Calculated properties

compound  symmetry  functional  result
La2CuSi2  Cmcm  PBEsol  total magnetic moment per atom 0.00 Bohr magnetons per atom
VSbO5  C2/c  r2SCAN+rVV10  V/N 14.1 Å^3/atom